Simulation summary

diniobium nitride (Nb2N) [P-31m, #162], potassium diffusion by exchange with a vacancy, Nb-site substitutional–vacancy pair, vacancy also on the Nb site; optB86b-vdW on r²SCAN geometries (remark: not checked against measurements); solute–vacancy binding energy (positive = attractive): 1.58 eV
C on O's site near the interface of amorphous HfO2 on amorphous InGaZnO4, 3.1 Å into the amorphous InGaZnO4 from interface 1; TASK (remark: one site in one model; a metastable level in HSE06; the glass itself may hold the carrier; includes a wider rearrangement of the stack; the same calculation in HSE06 missed its lab check); +1/0 trap level above the valence band edge of amorphous InGaZnO4: 1.96 eV; -1/-2 trap level above the valence band edge of amorphous InGaZnO4: 2.11 eV
monoclinic ZrO2 [P21/c], Tc on Zr's site, net spin 0 μB at charge +3 and 1 μB at charge +2; DD-r²SCAN (remark: such values missed their lab check); vertical photoluminescence energy for electron capture at charge +3: 4.19 eV; vertical optical transition energy for electron ionization at q = +2: 5.99 eV
rhombohedral perovskite lanthanum aluminum oxide, erbium-on-lanthanum substitution; r²SCAN (remark: this charge state isn't settled); shortest Er–O bond length, q = +2: 2.28 Å; off-center displacement of Er (charge state +2): 0.34 Å; shortest Er–O bond length, q = +1: 2.37 Å; off-center displacement of Er (charge state +1): 0.20 Å